Calculated properties

Formula  Symmetry  System  Method  Result
WMoSi2C4  P3m1  P3m1 order with 30% unlike pairs  SevenNet-l3i5 (machine-learned potential)  energy relative to the P3m1 order with 20% unlike pairs -1.014 meV/atom
TiSi₂C₃  I-4m2, tetragonal  +1% isotropic strain within the (001) plane  DFT-LDA  energy relative to the unstrained cell 2.116 meV/atom; mean in-plane stress, positive in tension 3.361 GPa